Computed values

1. ScCrMn (space group Amm2): r2SCAN elastic shear modulus 43 GPa, elastic modulus 106 GPa
2. SrNi2Ge (space group P63/mmc): r2SCAN V/N 19.0 Å^3/atom
3. calcium magnesium dioxide (CaMgO2) (space group #166): r2SCAN+U formation enthalpy -3.08 eV/atom
4. LiCaMgSiN3 (space group C2/m), (11-2) surface: r2SCAN ionisation energy 3.44 eV
5. Al8Cu4Tb (space group #139): r2SCAN bulk modulus 114 GPa
6. Ga2MgN4Sn (space group #121): r2SCAN+rVV10 V/N 12.5 Å^3/atom
7. CdN2W (space group #194): r2SCAN V/N 12.6 Å^3/atom
8. CsLiS2Zn (space group #119): r2SCAN high-frequency dielectric constant ε_∞ (r2SCAN) 4.29
9. LiNbO3-type zinc tin trioxide: r2SCAN maximum thickness-mode coupling k_t² for longitudinal bulk acoustic waves 1.6 %, highest longitudinal piezoelectric charge constant 3.2 pC/N, maximum longitudinal piezoelectric constant e_33 0.86 C/m², largest transverse piezoelectric stress coefficient e31,f of a film clamped in plane 0.64 C/m², maximum longitudinal piezoelectric voltage coefficient 22.9 mV m/N, largest ratio of the squared effective piezoelectric coefficient e31,f to the absolute permittivity 2.1 GPa
10. AgPtS3Sb (space group #19): r2SCAN+rVV10 net magnetic moment μ 0.00 Bohr magnetons per atom
11. nickel gallium oxide (NiGa2O4) (space group #74), transition: Néel: HSE06 fit to orders θ_CW (HSE06, fit to magnetic configurations) -9 K
12. Hg2Ge2AsP3 (space group C2): r2SCAN phonon mean free path at which the normalized cumulative κ_L reaches 0.5 (BTE with r2SCAN, T = 300 K) 48.3 nm, four-phonon scattering fraction for heat-carrying modes at 300 K from the Boltzmann transport equation with r2SCAN 21.4 %